{"formula": "Pb2ZrSnO6", "sg": "R3", "xc": "HSE", "Debye temperature from elastic constants [K]": 390.1}
{"formula": "rhombohedral Ca4Zn3Sn", "sg": "R-3m", "case": "Au_Zn (8-fold site), 1 in 12", "xc": "HSE", "substitution energy [eV]": -1.04}
{"formula": "TiAgIn", "sg": "P63/mmc", "xc": "GGA-PBEsol", "elastic constant C33 [GPa]": 185.1, "elastic constant C44 [GPa]": 41.37, "Poisson's ratio (Voigt–Reuss–Hill average)": 0.307, "longitudinal wave speed cL in a polycrystal [km s⁻¹]": 4.645, "isotropic aggregate VS [km s⁻¹]": 2.449, "Debye temperature from elastic constants [K]": 310.4}
{"formula": "Hf2C", "sg": "Fd-3m", "xc": "GGA-PBEsol", "mean density of states in a window of roughly ±0.4 eV centred on EF [states/eV per atom]": 0.386}
{"formula": "AlInGa2PSb3", "sg": "Pm", "xc": "MACE-MPA-0 (machine-learned potential)", "GH [GPa]": 23.95, "VRH Young's modulus [GPa]": 61.83, "highest Gamma-point phonon wavenumber of the calculated cell [cm⁻¹]": 369.9, "energy relative to the composition-weighted average of In2Ga2PSb3 and Al2Ga2PSb3 in their Amm2 forms [meV/atom]": 7.749, "Poisson's ratio (Voigt–Reuss–Hill average)": 0.291, "Vickers hardness (empirical model) [GPa]": 3.617}
{"formula": "Rh4Zn3Sb", "sg": "I4/mmm", "case": "(100) surface, 10.8 Å film", "xc": "MS0", "electron work function [eV]": 4.72}
{"formula": "triclinic Y8GaAl2", "sg": "P-1", "case": "Al_i[0], 33-atom cell", "xc": "BEEF-vdW", "mean density of states in a window of roughly ±0.4 eV centred on EF [states/eV per atom]": 1.035}
{"formula": "tetragonal NiFe", "sg": "I41/amd", "xc": "r²SCAN", "mean density of states in a window of roughly ±0.2 eV centred on EF [states/eV per atom]": 0.785, "average Fermi velocity [10⁵ m/s]": 3.358, "spin polarization near the Fermi level [%]": -65.73, "maximum spin magnetic moment on a single atom [Bohr magnetons]": 3.041, "observed": "Fe0.5Ni0.5 (alloy, Fm-3m): ordered moment 2.54 μB (single crystal, for Fe, 300 K, disordered, neutron scattering)"}
{"formula": "monoclinic Ir7SbSi10", "sg": "Cm", "case": "close pair", "xc": "PET-OMAD-S (machine-learned potential)", "remark": "doubtful: the cells may differ in a second way, such as a distortion that only some of them made, so their differences needn't come from the stated change", "E_int of the pair (< 0 for attraction) [eV]": -0.525}
{"formula": "wurtz-stannite Ag2CdSiS4", "xc": "CAM-B3LYP", "lowest photon energy hν with α ≥ 10 μm⁻¹ [eV]": 6.389, "reflectivity R(λ = 589 nm) [%]": 12.16, "n at 589 nm": 2.071, "imaginary part of the refractive index at 589 nm": 0.000, "n at 193 nm": 2.668, "imaginary part of the refractive index at 193 nm": 0.158}
{"formula": "tetragonal SrLa2Ag", "sg": "P4mm", "xc": "r²SCAN", "mean density of states in a window of roughly ±0.4 eV centred on EF [states/eV per atom]": 1.163}
{"formula": "RuCu8Al3", "sg": "P3m1", "case": "neutral Al vacancy (next to 13 Cu and 1 Ru), 48-atom cell", "xc": "GGA-PBEsol", "mean density of states in a window of roughly ±0.4 eV centred on EF [states/eV per atom]": 0.359}
{"formula": "hexagonal Ti6VSb2", "sg": "P-62m", "case": "Sn_Sb, 1 in 6", "xc": "r²SCAN", "a [Å]": 7.293, "cell length c [Å]": 3.508, "doped-site bond distance d_avg, averaged over the 9 nearest neighbours [Å]": 2.862, "relative change in volume per atom [%]": 0.194}
{"formula": "cubic TiRhCuAl", "sg": "F-43m", "case": "Zn_Al, 1 in 8", "xc": "HSE", "mean density of states in a window of roughly ±0.4 eV centred on EF [states/eV per atom]": 0.565}
{"formula": "monoclinic Au2HgSiSTeSe2", "sg": "Cm", "xc": "GGA-PBEsol", "remark": "doubtful", "b [Å]": 8.173}
{"formula": "triclinic CoNi3Pt4", "sg": "P1", "xc": "SevenNet-l3i5 (machine-learned potential)", "E_f [eV per atom]": -0.05}
{"formula": "trigonal BaIrPtO6(11-20) surface", "sg": "P312", "case": "7.9 Å film", "xc": "r²SCAN", "IP [eV]": 5.96}
{"formula": "In2GaP2As", "sg": "I-4m2", "case": "(100) surface, 6.1 Å film", "xc": "LDA", "electron affinity (EA) [eV]": 4.89}
{"formula": "rhombohedral RhCu5(10-10) surface", "sg": "R32", "case": "5.1 Å film", "xc": "HSE", "mean density of states in a window of roughly ±0.2 eV centred on EF [states/eV per atom]": 0.307}
{"formula": "chalcopyrite AgInSe2", "sg": "I-42d", "case": "Si substituting for Ag, 1 in 10", "xc": "HSE", "calculated ε(lowest unoccupied) − ε(highest occupied) [eV]": 0.000}
{"formula": "triclinic Cd3Tl2Sb3", "sg": "P-1", "xc": "TM", "calculated ε(lowest unoccupied) − ε(highest occupied) [eV]": 0.142}
{"formula": "triclinic ZnAlSiN3", "sg": "P1", "case": "Pb_Al, 1 in 6", "xc": "r²SCAN", "a [Å]": 5.044, "b [Å]": 5.436, "cell length c [Å]": 5.439, "doped-site bond distance d_avg, averaged over the 4 nearest neighbours [Å]": 2.240, "relative change in volume per atom [%]": 3.979}
{"formula": "Mg2RhAu", "sg": "Fm-3m", "case": "Cu substituting for Rh, 1 in 8", "xc": "GGA-PBEsol", "substitution energy [eV]": 0.69}
{"formula": "monoclinic Sc6PTe3Se2", "sg": "C2/m", "case": "Mo_Sc (site 2 of 2), 1 in 18", "xc": "r²SCAN", "remark": "doubtful: the result may have an error that comes from the set-up or the analysis", "doped-site bond distance d_avg, averaged over the 6 nearest neighbours [Å]": 2.772}